{"formula": "LaYO2I2", "sg": "Imma", "case": "sheet, 1 layer", "xc": "PBE+D3(BJ)", "electron affinity [eV]": 2.76}